tetragonal TaVO4 [I41md] by Boltzmann equation in r2SCAN+U (remark: without scattering by spins) -> κ_lat anisotropy ratio (max/min) at 300 K from BTE calculations using r2SCAN with a Hubbard U correction 1.05, minimum over directions of the lattice thermal conductivity κl at 300 K from Boltzmann transport using r2SCAN with a Hubbard U correction 10.98 W/(m K), isotropically averaged lattice contribution to the thermal conductivity at 300 K (DFT+U, r2SCAN functional) 11.34 W/(m K)
tetragonal MgNiO2 [I41/amd] by Boltzmann equation in r2SCAN+U (remark: without scattering by spins) -> κ_lat anisotropy ratio (max/min) at 300 K from BTE calculations using r2SCAN with a Hubbard U correction 1.06, minimum over directions of the lattice thermal conductivity κl at 300 K from Boltzmann transport using r2SCAN with a Hubbard U correction 35.71 W/(m K), κl,avg (300 K, phonon BTE, r2SCAN+U) 37.23 W/(m K), orientationally averaged lattice contribution to the thermal conductivity for a crystallite size of 20 nm at 300 K (DFT+U, r2SCAN functional) 7.4 W/(m K)
double perovskite Ca2FeWO6 [P21/c] by Boltzmann equation in r2SCAN+U (remark: without scattering by spins) -> κ_lat anisotropy ratio (max/min) at 300 K from BTE calculations using r2SCAN with a Hubbard U correction 1.27, minimum over directions of the lattice thermal conductivity κl at 300 K from Boltzmann transport using r2SCAN with a Hubbard U correction 3.83 W/(m K), isotropically averaged lattice contribution to the thermal conductivity at 300 K (DFT+U, r2SCAN functional) 4.20 W/(m K)
infinite-layer CaCuO2 by Boltzmann equation in r2SCAN+U (remark: without scattering by spins) -> κ_lat anisotropy ratio (max/min) at 300 K from BTE calculations using r2SCAN with a Hubbard U correction 1.49, minimum over directions of the lattice thermal conductivity κl at 300 K from Boltzmann transport using r2SCAN with a Hubbard U correction 7.58 W/(m K), isotropically averaged lattice contribution to the thermal conductivity at 300 K (DFT+U, r2SCAN functional) 10.1 W/(m K)
tetragonal NiRhTeO6 [P42nm] by Boltzmann equation in r2SCAN+U (remark: without scattering by spins) -> κ_lat anisotropy ratio (max/min) at 300 K from BTE calculations using r2SCAN with a Hubbard U correction 1.38, minimum over directions of the lattice thermal conductivity κl at 300 K from Boltzmann transport using r2SCAN with a Hubbard U correction 25.46 W/(m K), isotropically averaged lattice contribution to the thermal conductivity at 300 K (DFT+U, r2SCAN functional) 28.7 W/(m K)
orthorhombic Ca2Cu3O5 [Cmmm] by Boltzmann equation in r2SCAN+U (remark: without scattering by spins) -> κ_lat anisotropy ratio (max/min) at 300 K from BTE calculations using r2SCAN with a Hubbard U correction 1.49, minimum over directions of the lattice thermal conductivity κl at 300 K from Boltzmann transport using r2SCAN with a Hubbard U correction 5.26 W/(m K), isotropically averaged lattice contribution to the thermal conductivity at 300 K (DFT+U, r2SCAN functional) 6.30 W/(m K)
cubic Mg3NiO4 [Pm-3m] by Boltzmann equation in r2SCAN+U (remark: without scattering by spins) -> κ_lat anisotropy ratio (max/min) at 300 K from BTE calculations using r2SCAN with a Hubbard U correction 1.00, isotropically averaged lattice contribution to the thermal conductivity at 300 K (DFT+U, r2SCAN functional) 38.1 W/(m K)
trigonal Ti2V4O9 [P-3c1] by Boltzmann equation in r2SCAN+U (remark: without scattering by spins) -> κ_lat anisotropy ratio (max/min) at 300 K from BTE calculations using r2SCAN with a Hubbard U correction 1.09, minimum over directions of the lattice thermal conductivity κl at 300 K from Boltzmann transport using r2SCAN with a Hubbard U correction 14.14 W/(m K), κl,avg (300 K, phonon BTE, r2SCAN+U) 15.04 W/(m K)
triclinic LiCo(PO4)F [P-1] by Boltzmann equation in r2SCAN+U (remark: without scattering by spins) -> κ_lat anisotropy ratio (max/min) at 300 K from BTE calculations using r2SCAN with a Hubbard U correction 1.45, minimum over directions of the lattice thermal conductivity κl at 300 K from Boltzmann transport using r2SCAN with a Hubbard U correction 3.82 W/(m K), isotropically averaged lattice contribution to the thermal conductivity at 300 K (DFT+U, r2SCAN functional) 4.50 W/(m K)
tetragonal Ba2MnO4 [I4/mmm] by Boltzmann equation in r2SCAN+U (remark: without scattering by spins) -> κ_lat anisotropy ratio (max/min) at 300 K from BTE calculations using r2SCAN with a Hubbard U correction 2.49, minimum over directions of the lattice thermal conductivity κl at 300 K from Boltzmann transport using r2SCAN with a Hubbard U correction 2.98 W/(m K), isotropically averaged lattice contribution to the thermal conductivity at 300 K (DFT+U, r2SCAN functional) 5.95 W/(m K)
Ni2FeF6 [Pbcn] by Boltzmann equation in r2SCAN+U (remark: without scattering by spins) -> κ_lat anisotropy ratio (max/min) at 300 K from BTE calculations using r2SCAN with a Hubbard U correction 1.33, minimum over directions of the lattice thermal conductivity κl at 300 K from Boltzmann transport using r2SCAN with a Hubbard U correction 4.17 W/(m K), isotropically averaged lattice contribution to the thermal conductivity at 300 K (DFT+U, r2SCAN functional) 5.10 W/(m K)
triclinic La7Mo7O30 [P-1] by Boltzmann equation in r2SCAN+U (remark: without scattering by spins) -> κ_lat anisotropy ratio (max/min) at 300 K from BTE calculations using r2SCAN with a Hubbard U correction 1.30, minimum over directions of the lattice thermal conductivity κl at 300 K from Boltzmann transport using r2SCAN with a Hubbard U correction 1.64 W/(m K), isotropically averaged lattice contribution to the thermal conductivity at 300 K (DFT+U, r2SCAN functional) 1.88 W/(m K)
monoclinic AlTiB2O6 [C2/c] by Boltzmann equation in r2SCAN+U (remark: without scattering by spins) -> κ_lat anisotropy ratio (max/min) at 300 K from BTE calculations using r2SCAN with a Hubbard U correction 1.60, minimum over directions of the lattice thermal conductivity κl at 300 K from Boltzmann transport using r2SCAN with a Hubbard U correction 13.08 W/(m K), κl,avg (300 K, phonon BTE, r2SCAN+U) 16.46 W/(m K)
tenorite (CuO) by Boltzmann equation in r2SCAN+U (remark: without scattering by spins) -> κ_lat anisotropy ratio (max/min) at 300 K from BTE calculations using r2SCAN with a Hubbard U correction 2.17, minimum over directions of the lattice thermal conductivity κl at 300 K from Boltzmann transport using r2SCAN with a Hubbard U correction 31.72 W/(m K), κl,avg (300 K, phonon BTE, r2SCAN+U) 48.42 W/(m K) [experiment: thermal conductivity 17.7 W/(m K) (ceramic, 310.9 K)]
orthorhombic Fe2Cr3O12 [Pbcn] by Boltzmann equation in r2SCAN+U (remark: without scattering by spins) -> κ_lat anisotropy ratio (max/min) at 300 K from BTE calculations using r2SCAN with a Hubbard U correction 1.40, minimum over directions of the lattice thermal conductivity κl at 300 K from Boltzmann transport using r2SCAN with a Hubbard U correction 2.85 W/(m K), isotropically averaged lattice contribution to the thermal conductivity at 300 K (DFT+U, r2SCAN functional) 3.33 W/(m K)
Y6Cu11O24 [P-1] by Boltzmann equation in r2SCAN+U (remark: without scattering by spins) -> κ_lat anisotropy ratio (max/min) at 300 K from BTE calculations using r2SCAN with a Hubbard U correction 1.38, minimum over directions of the lattice thermal conductivity κl at 300 K from Boltzmann transport using r2SCAN with a Hubbard U correction 9.78 W/(m K), isotropically averaged lattice contribution to the thermal conductivity at 300 K (DFT+U, r2SCAN functional) 11.7 W/(m K)
orthorhombic Li2Ni3TiO8 [P212121] by Boltzmann equation in r2SCAN+U (remark: without scattering by spins) -> κ_lat anisotropy ratio (max/min) at 300 K from BTE calculations using r2SCAN with a Hubbard U correction 1.14, minimum over directions of the lattice thermal conductivity κl at 300 K from Boltzmann transport using r2SCAN with a Hubbard U correction 8.40 W/(m K), κl,avg (300 K, phonon BTE, r2SCAN+U) 8.95 W/(m K)